Calculated properties

an extra C atom in amorphous Ir45Ta55, in one cell, at the highest saddle of the easiest endless path, with nearby atoms Ir 1.99, Ta 2.06, Ta 2.12 Å away, without zero-point energy | RPBE on rescaled r2SCAN geometries (remark: not checked against measurements; for H in metallic glasses such barriers are mostly above the measured ones; a learned potential made the glass) | activation energy of permeability per atom relative to diamond: 1.34 eV | Ea,diff: 2.87 eV
added hydrogen atom in amorphous Ta4N, one structural model, bottleneck (highest saddle) of the easiest percolating pathway, distances to Ta: 1.83, 1.92, 1.95 Å, zero-point energy neglected | RPBE on rescaled r2SCAN geometries (remark: not checked against measurements; for H in metallic glasses such barriers are mostly above the measured ones; a learned potential made the glass) | Ea,perm (per atom, vs. H2 gas): 0.27 eV | Ea,diff: 0.66 eV